First-principles data

| formula | system | functional | remark | initial-state ΔBE(O 1s) vs. the O mean in the defect-free film [eV] | O 1s binding energy shift without final-state effects, relative to the same atom in the absence of the defect [eV] |
|---|---|---|---|---|---|
| InGaZnO4 with an amorphous structure | O atom (bonded to 2 In and 1 Ga; 3.52 Å from the defect) at an O vacancy (charge +2; the missing O was bonded to 2 In and 1 Zn; nearest metals In at 1.9 Å, In at 2.3 Å, Zn at 2.4 Å, Ga at 3.4 Å and Ga at 3.5 Å) | r2SCAN | not checked against measurements; a learned potential made the glass; includes a lasting rearrangement of the glass; without the cell's charged background, about 0.2 eV higher per unit of positive charge; with the core hole its sign may differ | -0.59 | -0.09 |